Calculated properties

Task: estimate the r2SCAN+rVV10 result for ordered Cs0.5Rb1.5Br3 (I4mm, tetragonal).
Answer: volume per atom 42 Å³/atom